compound & symmetry & case & theory & result \\
\hline
Y2NiRhBi2 & P-4m2 & neutral vacant Y site & r²SCAN & change of the net moment by a vacancy 0.48 μB \\
Zn4B6O13 & I-43m & - & the study of doping limits (r2SCAN, against HSE06's band edges) & p-type doping limit above the valence-band top 1.08 eV; n-type doping limit below the conduction-band bottom 0.31 eV \\
Ta3Au2C2 & P-3m1 & - & r²SCAN & shear modulus 64 GPa; Young's modulus 175 GPa \\
WMo2Ni3Pd3 & Pmmm & - & r²SCAN & density 11.94 g/cm³; energy above competing phases 41 meV/atom; cohesive energy 5.08 eV/atom; states at Fermi level 0.61 per eV per atom \\